First-principles data

The complex formed by interstitial iron and a substitutional gold dopant in diamond cubic Si (charge -1, spin 2, about Cs symmetry, nucleus: Si with 4 Si at 2.33 to 2.36 Å, 4.74 Å from the atom with the most spin, mean of 2 alike) was studied in DD-PBE0 on HSE06 geometries (remark: the ground state is unsure; the isotropic part lacks core polarization), where its ²⁹Si Fermi contact term equals -11.2 MHz and its A_dip(²⁹Si) (A∥ = A_iso + 2A_dip) equals -1.74 MHz. Within r²SCAN, an O atom (bonded to 2 In and 2 Zn; 2.30 Å from the defect) at an O vacancy with one H 2.5 Å away (charge -1; as H on metal; the missing O was bonded to 2 In and 2 Zn; the metals nearest to the vacant site are In at 1.6 Å, In at 1.9 Å, In at 2.5 Å, Zn at 2.5 Å and Zn at 2.8 Å) in amorphous In-Ga-Zn oxide (In:Ga:Zn = 5:1:6) (remark: such values missed their lab check; a learned potential made the glass; it may ionize in a larger cell; metals trap two of the electrons, and in HSE06 such forms are almost never as stable as charge +1; includes a lasting rearrangement of the glass) is found to have a ¹⁷O NMR quadrupolar coupling parameter C_Q of 3.19 MHz and an EFG asymmetry parameter η of 0.50. Within optB88-vdW//rev-vdW-DF2, HfI4* + SiH3* → HfI3* + SiH3I* on Si-terminated HfSi(210), indexed in the b < c < a setting (remark: the same calculation in rev-vdW-DF2 missed its lab check) is found to have an E_a relative to separately adsorbed reactants of 0.54 eV. Within binary-encounter-Bethe (BEB) theory on G0W0 levels//ωB97X-D3(BJ), gaseous AlCl(NHMe) (name: chloro(methylamido)aluminium) (remark: this method missed its lab check) is found to have a peak total electron-impact ionisation cross-section of 12.4 Å². Within HSE06 on r2SCAN geometries, a Ga atom (bonded to 4 O; 3.70 Å from the defect) at an O vacancy holding one H (charge +1; as H on metal; the missing O was bonded to 3 Ga; nearest metals Ga at 1.9 Å, Ga at 2.0 Å, Ga at 2.4 Å, Ga at 2.8 Å and Ga at 3.6 Å) in amorphous Ga2O3 (a-Ga2O3) (remark: such values missed their lab check; a learned potential made the glass) is found to have a C_Q(⁷¹Ga) of -16.9 MHz. The complex formed by the oxygen vacancy and aluminum incorporated on the silicon sublattice in zircon (ZrSiO4) (charge +2, spin 1/2, about C1 symmetry, nucleus: O with 2 Zr at 2.18 to 2.24 Å and 1 O at 2.45 Å, with the most spin) was studied in HSE06, where its ¹⁷O principal hyperfine coupling constant (smallest in magnitude) equals 91.2 MHz, its ¹⁷O HFC principal value A_ii (second largest in magnitude) equals 92.5 MHz, its principal component of A(¹⁷O) with the largest absolute value equals -306 MHz and its A_iso^core(¹⁷O) equals 114 MHz. Within rev-vdW-DF2, CH3F adsorbate on D0₂₃-type ZrAl3(110), Al termination (remark: this method missed its lab check on binding energies) is found to have a ΔG_ads (harmonic approximation, 200 °C, 10 Pa) of 0.74 eV, a ΔG_ads (harmonic approximation, 300 °C, 10 Pa) of 0.94 eV and a ΔG_ads (harmonic approximation, 400 °C, 10 Pa) of 1.14 eV. a single Ir adatom on bare Ge(100), with buckled dimers (p(2×2)) (including any reaction with the surface) was studied in rev-vdW-DF2 (remark: the same calculation in r2SCAN+rVV10 missed its lab check; may include a change of the surface itself; an atom lies within the surface; it reacts with the surface, and a lower structure may well be missing), where its energy gain on adsorption of an isolated atom, E(slab) + E(free atom) − E(adatom/slab) equals 7.19 eV. The complex formed by the gallium vacancy and indium incorporated on the gallium sublattice in hexagonal GaN (charge -1, spin 1, about Cs symmetry, nucleus: Ga with 4 N at 1.87 to 1.97 Å, 3.86 Å from the atom with the most spin) was studied in r2SCAN on HSE06 geometries, where its e²qQ/h for ⁶⁹Ga equals -25.1 MHz and its Voronoi spin population of the atom equals -0.002 electrons. One impact of a neutral 50 eV Ar atom on β-Si3N4(0001) with 6.0 NH2 and 6.0 NH groups per nm², F-substituted at 4.0 NH2 sites per nm² (incident along the normal, aimed at a point 0.1 Å from the highest Si atom, on a line that passes 0.54 Å from H 0.8 Å above the top and 0.95 Å from N at the top, slab at 0 K) was studied in r2SCAN molecular dynamics (remark: not checked against measurements; a longer run might end differently; one trajectory, not a mean), where its number of ruptured slab bonds left unhealed between the remaining atoms after relaxation equals 1 and its number of new bonds in the slab between the atoms that remain, after relaxing equals 2. Within ωB97M-V/C-PCM//B3LYP-D4, the GeF3-NHGe(OH)3 + H2O reaction (aq, Ge–N cleavage, cluster model of oxidized Ge nitride surface) (3 further explicit waters, in pure water, associative path) (remark: this method missed its lab check) is found to have a ΔG‡ at 25 °C (maximum rise in G from the reactants or any prior minimum) of 29.4 kJ/mol and a log10 k (Eyring, per bond, k in s⁻¹, 25 °C, pure water) of 7.6. An O atom (bonded to 1 Ga and 3 Zn; 3.31 Å from the defect) at an O vacancy (charge 0; the missing O was bonded to 4 Zn; nearest metals Zn at 1.5 Å, Zn at 1.6 Å, Zn at 1.9 Å, Zn at 2.2 Å and Zn at 3.1 Å) in a-Ga-Zn-O (cation ratio Ga:Zn = 1:2) was studied in r²SCAN (remark: such values missed their lab check; a learned potential made the glass), where its ¹⁷O NMR quadrupolar coupling parameter C_Q equals 2.29 MHz and its EFG asymmetry parameter η equals 0.84. Within PBEsol on rescaled r2SCAN geometries, an additional He atom in a-Ti42Si8N50 (mean over cells, without zero-point energy) (remark: not checked against measurements; a cell of the glass isn't fully settled; a most stable site has a host atom moved to another place, and a lower one may have been missed; a learned potential made the glass) is found to have a minimum solution energy per He atom, referenced to gaseous He of 0.37 eV. the gas-phase protolysis ScBr3 + HN(CH3)2 → Sc(N(CH3)2)Br2 + HBr was studied in PBE0-D3(BJ)//ωB97X-D3(BJ) (remark: the same calculation in ωB97M-V missed its lab check on transition metals' reaction enthalpies), where its molar reaction enthalpy Δ_rH at T = 298 K equals 77.1 kJ/mol. Within r2SCAN+rVV10 with HSE06 band edges, carbon incorporated on the selenium sublattice in Ge4SeS3 (P-1) (an ordered alloy, in the growth that favours it most, with chemical potentials relative to the elements of 0 eV for C and -0.48 eV for Se) (remark: not checked against measurements) is found to have a defect formation energy at the valence band maximum (q = -2) of 4.23 eV and a defect formation enthalpy with the Fermi energy at midgap of 2.61 eV. Within RPBE//rev-vdW-DF2, the loss of one H atom from adsorbed CH3CH2CH2 to the Si/Ti-terminated Ti5Si3(0001) surface, leaving CH3CH2CH* and H* (remark: not checked against measurements; the program warned about an electronic state) is found to have a reaction energy relative to isolated adsorbed species, without coadsorbate interactions of -0.57 eV. the TaN/o-Hf0.5Zr0.5O2/TaN stack in short circuit ((001)-oriented Pca2_1 film, Ta-terminated (111) electrodes) (8 cation planes thick, ordered alloy, rock-salt TaN strained to fit the film, abrupt single-domain model, polarization counted from cubic fluorite, with 1/2 H added for each outermost cation at its top interface, polarized toward the top interface) was studied in r2SCAN+rVV10 (remark: not checked against measurements; an electrode reconstructed; an electrode reconstructed in the reference capacitor; includes any change in the interface's reconstruction), where its H incorporation energy at the interface vs. the stoichiometric interface and H2 at 0 K (uncorrected) equals -1.10 eV per H added. Within GGA-PBEsol, W on the Al site at the Σ11 (113)[1-10] symmetric tilt grain boundary in L1_2 Al3Sc (one solute atom per 1.11 nm²) (remark: not checked against measurements) is found to have a segregation energy at the most stable site, relative to a substitutional site in bulk Al3Sc (negative = favorable segregation) of -0.11 eV. An In atom (neighbours O at 2.08, 2.19, 2.19, 2.21, 2.27 and 2.47 Å; nearest metal Ga at 3.12 Å; 3.1 Å from the defect) at interstitial H (charge +1; as a hydroxyl; nearest metals Ga at 2.4 Å, In at 2.6 Å, In at 2.7 Å, In at 2.9 Å and Ga at 3.1 Å) in a-In-Ga-O (cation ratio In:Ga = 1:2) was studied in HSE06 on r2SCAN geometries (remark: such values missed their lab check, which had only other elements; a learned potential made the glass; the sign means little, as η is near 1), where its quadrupole coupling constant C_Q of ¹¹⁵In equals -230 MHz and its EFG asymmetry parameter η equals 0.98. Within r2SCAN+rVV10, polar orthorhombic (Pca21) Hf0.5Zr0.5O2 with Sn on 6.25% of the cation sites ((111) film at -2% biaxial strain, one quasi-random Hf15Zr15Sn2O64 cell, uniform polarization reversal with oxygen crossing the cation planes, through Pbcm) is found to have a mean anion displacement relative to the cations of 0.664 Å and an effective charge per anion over the polarization reversal path of -2.04 e. Within GGA-PBEsol, O_i at the 1/2⟨110⟩ 60° dislocation in Pt (Fm-3m) (Burgers vector 1/2⟨110⟩, line along ⟨110⟩, glide plane (111), one defect per 8.3 Å of line) is found to have a nearest-neighbor distance of O at the dislocation core of 2.02 Å, a net charge of O at the dislocation core from Löwdin population analysis of -0.66 e, a separation between the most favourable binding site and the centre of the dislocation core of 3.4 Å and a percentage excess in Voronoi volume at its preferred site in the pristine core of 4.6 %. Within LAK on r2SCAN geometries, an O atom (bonded to 2 In and 1 Ga; 2.79 Å from the defect) at interstitial H (charge -1; as H on metal; nearest metals Ga at 1.6 Å, In at 2.4 Å, In at 3.1 Å, In at 3.3 Å and Ga at 3.6 Å) in a-In-Ga-O (cation ratio In:Ga = 3:1) (remark: such values missed their lab check; a learned potential made the glass; usually not the lowest form at this charge; includes a lasting rearrangement of the glass) is found to have a ¹⁷O NMR quadrupolar coupling parameter C_Q of 5.26 MHz. Within harmonic transition-state theory on RPBE//rev-vdW-DF2, CH3OH* → CH2OH* + H* on Mo(321) precovered with 3.0 (CH3)3CN/nm² (1.67 nm² cell) (remark: the layer has a lower arrangement that the search missed; the layer rearranges into a higher form than its reference, and a lower one may exist; the search may have missed a lower arrangement of the layer; any barrier to entering the layer is left out) is found to have a log10 γ (reaction probability per gas-phase collision with the surface, no blocking by the layer, 300 °C) of -15.1. Within GGA-PBEsol, RuSi (Pm-3m) (in compression along [110], other stresses relaxed) (remark: not checked against measurements; in r2SCAN an instability sets in before the peak) is found to have an ideal compressive strength (first maximum of the true stress) of 41.3 GPa and a compressive engineering strain at peak stress of 12.9 %.